ZnEt2 adsorbed on fluorinated rutile TiO2(110), with 5.2 terminal F and 5.2 bridging F per nm², coverage 0.87 per nm², intact by r2SCAN+rVV10 (remark: the program warned about an electronic state; the gap nearly closes, so it's sensitive to the cell and method; the surface is metastable, as it has a lower form; at best metastable, as a reacted form is lower in r2SCAN+rVV10) → deformation energy of the surface 1.02 eV, distortion energy of the adsorbate, E_dist,ads 1.31 eV, E_int between the deformed adsorbate and surface -3.72 eV, nonlocal dispersion contribution to the adsorption energy -0.36 eV
amorphous HfO₂ surface with an OH density of 6.7 nm⁻², reaction O-H* + Hf(OtBu)4 → O-Hf(OtBu)3* + tBuOH (Hf(OtBu)4 = tetrakis(tert-butoxo)hafnium) at a full inhibitor layer of (dimethylamino)trimethylsilane (bound by SiMe3(NMe2) + H* → SiC3H9* + C2H7N; 2.5 per nm²), surface cell area 1.19 nm², p = 10 Pa by transition-state theory on optB88-vdW//r2SCAN+rVV10 (remark: not checked against measurements; a surface atom is drawn up, over an unknown barrier; from a constrained structure, not a true saddle; one patch of a glass that a learned potential made; the top may be a constrained point on the way into the layer; with estimated vibrations) → log10 of the rate constant of the reverse reaction in s⁻¹ at 250 °C 10.1, lg of the reactive collision probability at the surface at 250 °C -11.6
MoO₂Cl₂* → MoOCl₂* + O* on Mo(110) by r2SCAN+rVV10//rev-vdW-DF2 (remark: the same calculation in rev-vdW-DF2 missed its lab check; the saddle has no imaginary mode on a rigid slab; it probably has a faster way to split; further bonds break past the saddle) → forward activation barrier from the adsorbed reactant 0.36 eV, TS energy vs. gas-phase reactant -5.21 eV
orthorhombic Pt₃Si, r2SCAN-relaxed structure, c < a < b by HSE06 hybrid DFT → G/A (ballistic) across (001) 0.240 ×10¹⁵ S/m², G/A (ballistic) across (100) 0.223 ×10¹⁵ S/m², G/A (ballistic) across (010) 0.281 ×10¹⁵ S/m², G/A (ballistic) across (110) 0.245 ×10¹⁵ S/m², G/A (ballistic) across (101) 0.235 ×10¹⁵ S/m², G/A (ballistic) across (011) 0.254 ×10¹⁵ S/m²
HCN/TaSi₂(101̄2) (Si-terminated) by optB88-vdW//rev-vdW-DF2 (remark: the same calculation in rev-vdW-DF2 missed its lab check on binding energies) → adsorption Gibbs free energy ΔG_ads(T, p) at T = 200 °C and p = 10 Pa, harmonic approximation -0.72 eV, adsorption Gibbs free energy ΔG_ads(T, p) at T = 300 °C and p = 10 Pa, harmonic approximation -0.45 eV, adsorption Gibbs free energy ΔG_ads(T, p) at T = 400 °C and p = 10 Pa, harmonic approximation -0.18 eV
a-SiO₂ (free OH termination) + 4.1 HF(ads)/nm² in a rearranged geometry, surface area of 1.45 nm² per cell by HSE06//r2SCAN+rVV10 (remark: a rebuilt layer, which a real surface needn't reach; one patch of a glass that a learned potential made) → valence-band maximum (VBM) of the upper half-slab on the absolute vacuum scale -9.50 eV, LUMO level of the upper half of the slab relative to vacuum -1.94 eV
SiClCH₃/NbSi₂(101̄2) (Si-terminated) by rev-vdW-DF2 → q_ads (Bader) -0.04 e, adsorption-induced work function shift Δφ for a surface area of 1.53 nm² per adsorbate -0.22 eV, harmonic ν_max of the adsorbate 3035 1/cm
interstitial H near the interface of amorphous HfO2 on amorphous InGaZn4O7, 1.8 Å into the amorphous HfO2 from interface 1, bonded to 1 O at charge +1, bonded to 1 Ga + 1 Zn at charge -1, Fermi level at the VBM of amorphous InGaZn4O7, against H2 molecules by r2SCAN meta-GGA (remark: one site in one model; not checked against measurements) → formation energy of the defect with charge q = +1 -1.94 eV
ZnInGaO4 [R3m], Se on O's site, ordered model, (1 Ga + 3 Zn)-coordinated O site, neutral by HSE06 hybrid DFT (remark: its small supercell probably lowers the symmetry) → minimum principal value of the onsite force-constant tensor Φ_ii of the selenium atom 13.7 eV/Å², on-site force constant of Se along the intermediate principal axis 15.0 eV/Å², largest eigenvalue of the on-site force-constant matrix of Se 15.0 eV/Å²
Cu [Fm-3m], Si-B pair (Si on Cu's site and interstitial B), 108-site supercell, 3.31 Å apart, sharing 3 host neighbours, B beside 6 Cu by r2SCAN meta-GGA → nearest B–Cu separation 1.92 Å
sinoite (Si₂N₂O), hydrogen interstitial, charge 0, spin 1/2, about Cs symmetry, nucleus: Si with 1 O at 1.62 Å and 3 N at 1.72 to 1.73 Å, 2.87 Å from the atom with the most spin, mean of 2 alike by DD-PBE0 on HSE06 geometries (remark: this charge is never the stable one) → N↑ − N↓ in the atom's Voronoi cell -0.001 electrons
gas-phase CO⁺ formation via e⁻ + RhCl(CO) → RhCl + CO⁺ + 2e⁻ by CCSD(T)//ωB97X-D3(BJ) (remark: not checked against measurements; a ground state's spin is unsure) → thermodynamic threshold (T = 0 K) 15.95 eV
monoclinic HfO₂ (P21/c) with uncompensated O vacancies on 1.56% of O sites, in-plane lattice fixed to that of the (111)-oriented polar phase under +2% biaxial strain, own lowest-energy orientation, Hf₃₂O₆₃ supercell by HSE06 on r2SCAN+rVV10 geometries (remark: not checked against measurements) → calculated band gap (counting any defect levels) 2.79 eV
C substituting for Si at the coincidence interface of B20 CoSi(001) with O-terminated α-quartz SiO2(0001), one solute atom per 1.54 nm², matched at 8:7 surface cells, rotated by 0°, SiO2 strained by 2.9% and 1.8% by DFT (PBEsol) (remark: the same calculation in r2SCAN missed its lab check; an idealized interface, with no sites tried inside the SiO2; the partner has distorted; the host has moments that may be an artifact; the interface was relaxed in a higher electronic state; the conductor would break within itself first; the fracture surfaces are metastable; the bare oxygen-rich face may have a lower form) → Δ(2γ_int) per solute atom in the Rice-Wang model, solute on the CoSi fracture surface (negative = embrittling) -1.38 eV
gas-phase reaction of Fe(CO)₄ with H₂ giving the oxidative-addition product FeH₂(CO)₄ by r2SCAN-D4//ωB97X-D3(BJ) (remark: the same calculation in ωB97M-V missed its lab check on activation energies) → relative enthalpy ΔH of the singlet TS in step 2 of 2 at 298 K (separated reactants as zero) -71.3 kJ mol⁻¹
bare tungsten(110), Mo(CO)6 adsorbed on a full inhibitor layer of 3-hexyne (bound by hexyne → C6H9* + ½ H2; 3.4 per nm²), less one molecule per cell,, surface cell area 1.48 nm², p = 10 Pa by transition-state theory on rev-vdW-DF2//r2SCAN+rVV10 (remark: not checked against measurements; the adsorbed molecule has taken so much charge that it has all but reacted; with estimated vibrations) → log10 of the equilibrium fractional coverage by the intact molecule at 250 °C, ignoring reactions 0.0
O-site vacancy in 1:5 In:Zn amorphous oxide (cation atomic ratio), number of atoms: 150, sample index: 6 by HSE06 + transition-state theory with r2SCAN prefactors (remark: a learned potential made the glass; not checked against measurements) → log10 diffusion coefficient (cm²/s) of the defect with charge +2 at T = 100 °C -16.2, log10 diffusion coefficient (cm²/s) of the defect with charge +2 at T = 200 °C -13.2, log10 diffusion coefficient (cm²/s) of the defect with charge +2 at T = 300 °C -11.3, log10 diffusion coefficient (cm²/s) of the defect with charge +2 at T = 400 °C -10.0
Cl in place of Si at the MoSi₂(110) (tetragonal) / TiN(111) (Ti-terminated) coincidence interface, one solute atom per 0.71 nm², with TiN strained 0.9% and 0.6% to fit a 4:9 surface-cell match at 0.1° rotation by DFT (PBEsol) (remark: the same calculation in r2SCAN missed its lab check; an idealized interface, with no sites tried inside the TiN; the conductor would break within itself first) → Δ(2γ_int) per solute atom in the Rice-Wang model, solute on the MoSi₂ fracture surface (negative = embrittling) -2.69 eV
reaction MoO2Br2* + Si* → MoO2Br* + SiBr* on Si-terminated hexagonal MoSi2(10-11) by rev-vdW-DF2 → Mo-Br separation at the saddle point for the dissociating bond 2.79 Å, Br···Si distance in the TS geometry (bond making) 2.59 Å, magnitude of the imaginary frequency at the transition state in the rigid-slab approximation 24 1/cm, net Bader charge of the adsorbate at the transition state -1.98 e, ZPE correction to the forward barrier -0.01 eV
single Mo adatom on the Ta(110) surface alloy with 25 at.% Co in the outermost layer by RPBE (remark: not checked against measurements; the adatom is metastable, as it's lower once it enters or rearranges the surface; the slab's magnetism may be an artefact; the added element's arrangement is assumed) → hopping diffusion barrier E_hop along the lowest-barrier direction 1.644 eV, adatom–substrate atom exchange barrier 0.283 eV
β-Si3N4 [P63/m], Al on Si's site next to Si on N's site, charge +2, C1 symmetry by PBEsol at r2SCAN's lattice → average distance between the defect Al atom and 2 neighboring N atoms 1.814 Å
gas-phase reaction TiF4(NH3) → TiF4 + NH3 by a collision-limit estimate on r2SCAN-D4//PBE0-D3(BJ) (remark: not checked against measurements) → common logarithm of an upper bound on the high-pressure-limit rate constant in s⁻¹ at 200 °C 8.5, common logarithm of an upper bound on the high-pressure-limit rate constant in s⁻¹ at 300 °C 10.0, common logarithm of an upper bound on the high-pressure-limit rate constant in s⁻¹ at 400 °C 10.9
interstitial O at the (8 9̄ 1 12)/(3 2 5̄ 1̄8) asymmetric grain boundary (64°) of hcp Ru, stability rank 3 (of 159 sites, from the most stable down) by ML interatomic potential, 0.8 solute atoms per nm² of area by DFT (PBEsol) (remark: not checked against measurements) → segregation energy E_seg, referenced to the lowest-energy site in bulk Ru (negative means segregation is favorable) -2.52 eV
free-standing ZrO₂ slab (parent phase: monoclinic P21/c, orientation: (100), cation layers: 5), nothing adsorbed on either face by HSE06 on r2SCAN+rVV10 geometries (remark: this method missed its lab check; the k-mesh can miss a band edge) → E_vac − E_VBM(bulk) on the side with the higher vacuum level 8.52 eV, ionisation energy I from bulk E_v at the face with lower E_vac 8.22 eV
Si substituting for Ni at the coincidence interface of NiAl(110) with bcc Ta(110), substituting on the most open Ni site, one solute atom per 0.70 nm², matched at 2:3 surface cells, rotated by 0°, Ta strained by 0.1% and 0.1% by r2SCAN meta-GGA (remark: not checked against measurements; an idealized interface, with no sites tried inside the Ta; an atom of the other material was displaced; the solute relaxes over 1 Å off that site) → energy change on moving the solute from a substitutional site in bulk NiAl to the segregation site -1.66 eV
tBuNH2 adsorbed on amorphous Al2O3 with 7.2 OH per nm², molecular adsorption, coverage 0.90 nm⁻² by r2SCAN+rVV10 (remark: one small patch, and a learned potential made the glass; the surface is metastable, as it has a lower form) → shortest N_ads–Al_surf bond distance 2.07 Å, maximum adsorption-induced C–N bond length change 0.026 Å
Ge_Zn with added H near the a-Al₂O₃/a-InGaZn₄O₇ interface, d_int = 2.3 Å (in a-InGaZn₄O₇, from interface #1) by HSE06 hybrid DFT (remark: one site in one model; one charge is only metastable; the glass itself may hold the carrier; includes a wider rearrangement of the stack; its depth differs with its charge; this method missed its lab check) → E_t − E_v (+3/+2), a-InGaZn₄O₇ 3.05 eV
a-In₂O₃, O atom (bonded to 4 In; 3.16 Å from the defect) at an O vacancy holding one H (charge +1; as H on metal; the missing O was bonded to 3 In; nearest metals In at 1.9 Å, In at 2.0 Å, In at 2.9 Å, In at 3.6 Å and In at 3.7 Å) by HSE06 on r2SCAN geometries (remark: such values missed their lab check; a learned potential made the glass; the sign means little, as η is near 1) → electric quadrupole coupling constant C_Q of the O-17 nucleus -2.99 MHz
gas-phase dissociative electron attachment e⁻ + AlF3(OMe2) → AlF2(OMe2) + F⁻ by ωB97M-V//ωB97X-D3(BJ) (remark: not checked against measurements) → thermodynamic threshold (T = 0 K) 3.86 eV
the reactant complex of the gas-phase insertion ZnCl2 + SiF2 → Zn(SiClF2)Cl, singlet by ωB97X-D3(BJ) → S_rel (298 K, 1 bar, separated reactants as zero) -128.3 J/(mol K), Zn–F bond length (additional bond between the reactants) 2.12 Å, Mayer bond order for the additional inter-reactant Zn-F bond 0.23, Σq_Hirshfeld (atoms of reactant 1) 0.10 e
SiC [P63mc], Bi on Si's site at the single Shockley stacking fault (3,1) on (0001), 4H polytype, Zhdanov numbers counted towards the Si face, charge +1, relative to its hexagonal site in the bulk on the polar fault's lower-energy side by r2SCAN (VASP) (remark: not checked against measurements; uncertain by about 0.005 eV from the potential step across the fault) → site energy at 0.9 Å from the fault center toward the anion face (cubic stacking) 0.082 eV, segregation energy in a hexagonally stacked layer 1.6 Å from the fault centre towards the cation face 0.078 eV, site energy at 3.5 Å from the fault center toward the anion face (cubic stacking) 0.078 eV, segregation energy in a hexagonally stacked layer 4.1 Å from the fault centre towards the cation face 0.072 eV, site energy at 13.5 Å from the fault center toward the anion face (cubic stacking) 0.087 eV
Al₃Ta [I4/mmm, No. 139], D022 structure, in shear on (010) along [100], other stresses relaxed by r2SCAN meta-GGA (remark: not checked against measurements) → γ_eng at τ_peak 24.5 %